Simulation summary

Within r2SCAN, La2PdRhO6 (space group C2/m) is found to have an atomic volume of 13.4 Å3/atom.